Simulation summary

Formula & Symmetry & Case & Functional & Remark & Result & observed \\
\hline
Tl$_{2}$PbSnF$_{6}$ & P4/mmm, no. 123 & - & PBEsol & - & average volume per atom 21 Å^3/atom & - \\
TaNb3 & Fm-3m & - & PBEsol & - & average volume per atom 18 Å^3/atom & - \\
CoAuTl$_{3}$ & P3m1, no. 156 & - & MACE-MPA-0 (machine-learned potential) & without LO-TO splitting & highest-frequency Γ mode without LO–TO splitting 118 cm-1 & - \\
Cs$_{2}$KInI$_{6}$ & Fm$\bar{3}$m, no. 225 & -1.2% biaxial strain in the (001) plane & PBE & - & average volume per atom 47 Å^3/atom & - \\
ZrTaC$_{2}$ & P2/m, no. 10 & - & PBE & - & average volume per atom 12 Å^3/atom & - \\
SiC & P3m1, no. 156 & - & TASK & - & directionally averaged hole effective mass (harmonic mean) 0.551 m₀ & SiC (α, P63mc): hole mass 1 m_e (weighted average) \\
In2GeSiO7 & C2/m & C2/m order with 100% unlike pairs & MACE-MPA-0 (machine-learned potential) & - & formation energy per atom -2.1 eV per atom & - \\
ordered Cd$_{0.5}$Zn$_{0.5}$S$_{0.5}$Se$_{0.5}$ & P3m1, no. 156 & at 6 GPa & MACE-MPA-0+D3(BJ) (machine-learned potential) & - & lowest optical-branch frequency at the BZ center (negative for an imaginary mode) 38.16 cm-1 & - \\
Pt$_{2}$TiCu$_{9}$ & P4/mmm, no. 123 & - & PW91 & - & theoretical bandgap 0.0 eV & - \\
ordered Si$_{0.5}$Ge$_{0.5}$ & Pmm2, no. 25 & - & r²SCAN & - & average volume per atom 21 Å^3/atom & - \\
Mn$_{3}$PtZn$_{4}$ & Cmmm, no. 65 & no spin & PBE & doubtful: it includes the strain energy of another functional's geometry & total energy relative to the ferromagnetically initialized calculation 535.7 meV per Mn atom & - \\
Au3Cu3Sn2 & Amm2 & -4.5% uniaxial strain along [010] & r²SCAN & - & longest Sn bond length in the first coordination shell 3.336 angstrom; average transverse strain 1.932 % & - \\
ordered Ta$_{0.25}$Nb$_{0.75}$N & P$\bar{6}$m2, no. 187 & - & SCAN & doubtful & density of states N(E) averaged over approximately E$_{F}$ ± 0.2 eV 0.068 states/eV per atom & - \\
TiNbRu$_{2}$ & P4/mmm, no. 123 & - & r²SCAN & - & lowest optical-branch frequency at the BZ center (negative for an imaginary mode) 142.7 cm-1 & - \\
Hf$_{2}$N & P4$_{2}$/mnm, no. 136 & at 16 GPa & r²SCAN & - & relative change in volume ΔV/V$_{0}$ -6.453 % & - \\
Sc$_{2}$AlIn$_{3}$N$_{6}$ & C2/m, no. 12 & - & LDA & - & average volume per atom 11 Å^3/atom & - \\